Compound; Space group; Theory; Band center ε_3p − E_VBM of occupied S states [eV]
cesium yttrium cadmium sulfide CsYCdS₃; Cmcm; r2SCAN+rVV10; -1.51